First-principles data

r2SCAN predicts that CsRbAgSb [Ama2] (+1.5% biaxial strain in the (001) plane) has a static dielectric constant ε_0 of 11.3.
PBEsol gives F6LuNa3 [R3, No. 146] a static dielectric constant ε_0 of 5.7.